Computed values

At the r2SCAN level, the juangodoyite Na2Cu(CO3)2 (001) surface (terminated by NaO over CO) shows an offset of the empty surface band minimum below the bulk CBM of 0.16 eV and a direction-averaged surface stress (tensile positive) of -0.1 N/m.
According to r2SCAN+rVV10, the TaTe4 (110) surface [#130] (terminated by 2 Te over Te) has a vacuum work function of 4.7 eV.
At the HSE06 level, the BaMn2F6 (10-10) surface [#162] (terminated by 2 F over Mn, from the bulk band edges) shows a valence band maximum below the vacuum level of 6.3 eV.
According to r2SCAN, the Sc3ZrO (100) surface [#8] (terminated by O over Zr and, on the other side, terminated by Sc3Zr over O and Sc) has an average surface energy of 1.46 J/m² and a mean direction-averaged surface stress (tensile positive) of 0.1 N/m.
At the r2SCAN level, a random solid solution of CdxZn1−xGeP2 (x = 0.75) [#122] shows an enthalpy of mixing of 8.8 meV per atom, an enthalpic interaction parameter of 0.188 eV per shared site, a crystal density of 4.48 g/cc and an excess volume relative to Vegard's law of 0.0 %.
At the r2SCAN level, the (10-10) surface of TiCuSn [P63mc] (ending in CuSn over 2 Ti) shows a surface energy σ of 1.4 J/m².
According to r2SCAN, the dilute limit of Mo doping in palladosilicide (Pd2Si) (remark: it replaces Pd) has a dissolution energy at saturation of 1.27 eV and a volume difference relative to the pure host of 1.7 Å³ per solute atom.
According to r2SCAN, the NdPdSn (100) surface [#62] (terminated by Nd over PdSn) has a vacuum work function of 2.5 eV.
At the r2SCAN+rVV10 level, Ba2IrGa [#160] shows an energy of exfoliation of 33.0 meV/Å^2, an exfoliation energy of 137 meV per atom, a single-layer electronic density of states at the Fermi energy of 0.85 per eV per atom, a monolayer WF of 2.49 eV and a monolayer thickness between outermost atomic centers of 4.13 Å.
According to r2SCAN+rVV10 with HSE06 band edges, Sr vacancy in Sr3TeS2 [Immm] (site 4i at 0 0 0.32, in the growth that favours it most) (remark: further charges may be stable) has a midgap formation energy of 1.04 eV.
According to r2SCAN+rVV10, a neutral Se vacancy defect in Sn5Se7 [#12] (Wyckoff 2d, x = 0, y = 0.5, z = 0.5, selenium-rich growth conditions) has a ΔEf of 1.0 eV.
According to r2SCAN, the Ca–Mg complex (Ca(Al)–Mg(Al)) in sapphire (Al2O3) has an acceptor level (-/0) above Ev of 0.40 eV and a double acceptor level (2-/-) above Ev of 1.18 eV.